DFT results

| crystal | symmetry | case | functional | result |
|---|---|---|---|---|
| La2NiInO6 | P-1, #2 | - | r2SCAN+U | density 7.09 g/cm³; energy above competing phases 34 meV/atom |
| Y2Rh3AuHg2 | Pmmm | (112) surface | r2SCAN+rVV10 | work function 4.29 eV |